First-principles data

TiMnAs (No. 189) by DFT (r2SCAN) -> average Bader charge of Ti 1.29 e, average Bader charge of Mn 0.26 e, average Bader charge of As -1.54 e
BaMnP₂Se₈ (No. 147) by r²SCAN+rVV10 -> theoretical E_gap 0.00 eV
Pd₅PtIn₂ (No. 55) by DFT (r2SCAN) -> theoretical E_gap 0.00 eV
Zr₃Rh₃Zn₂ (No. 193) by DFT (r2SCAN) -> principal EFG component Vzz at the Zr site 5.01 ×10²¹ V/m², asymmetry parameter of the electric field gradient at Zr 0.26, magnitude of the Zr quadrupole coupling constant 21.3 MHz, highest nuclear quadrupole resonance frequency of zirconium 6.31 MHz, principal EFG component Vzz at the Rh site 4.22 ×10²¹ V/m², asymmetry parameter of the electric field gradient at Rh 0.31
ScCoRuSn (No. 216) by DFT (r2SCAN) -> volume 15.6 Å3/atom
K₂NiPuO₆ (No. 139) by r²SCAN+U -> effective hole mass parallel to the ab plane 1.2 m_0
ordered Hf₀.₅Ti₀.₅Sb₀.₅P₀.₅ (No. 187) by DFT (r2SCAN) -> bulk modulus B0 123 GPa
La₃Fe₄Ga₄ (No. 217) by DFT (r2SCAN) -> n(La 5d) per atom summed over filled states 2.2, mean energy of the filled lanthanum 5d states measured from the Fermi level -2.07 eV, n(La 4f) per atom summed over filled states 0.2, mean energy of the filled lanthanum 4f states measured from the Fermi level -1.29 eV, n(Fe 3d) per atom summed over filled states 6.6, mean energy of the filled iron 3d states measured from the Fermi level -2.70 eV
SrV(BO₃)₂ (No. 2) by r²SCAN+U -> B–O nearest-neighbor distance 1.36 Å, V–O nearest-neighbor distance 1.88 Å, Sr–O nearest-neighbor distance 2.55 Å
orthorhombic barium cerate (No. 62) by DFT (r2SCAN) -> elastic constant C11 182 GPa, elastic constant C12 73.5 GPa, elastic constant C13 93.0 GPa, elastic constant C22 188 GPa, elastic constant C23 93.5 GPa, elastic constant C33 194 GPa
Gd4Al4O11 (P1) by DFT (r2SCAN) -> volume 10.8 Å3/atom
La3Al4Si2 (C2/m) by DFT (r2SCAN) -> Al–Si nearest-neighbor distance 2.46 Å, La–Al nearest-neighbor distance 3.29 Å, La–Si nearest-neighbor distance 3.31 Å
AuV₂O₆ (No. 72) by r²SCAN+U -> me* (DOS) 9.3 m_0, effective conduction band density of states (300 K) 7.1e+20 cm⁻³, energy difference from the first conduction band to the next with the same spin 0.42 eV, effective mass of a hole (m*h) 5.6 m_0, mdh* 9.2 m_0, effective DOS Nv (T = 300 K) 7e+20 cm⁻³
Y2IrGe6 (Cmce) by DFT (r2SCAN) -> volume 19.8 Å3/atom
ScHf3Co2 (Pmc21) by DFT (r2SCAN) -> average Bader volume of Sc 11.8 Å^3, average Bader volume of Hf 16.6 Å^3, average Bader volume of Co 23.1 Å^3
La₅Co₂Au₂ (No. 2) by DFT (r2SCAN) -> size of the spin moment per cobalt atom with spin-orbit interaction included 1.35 μ_B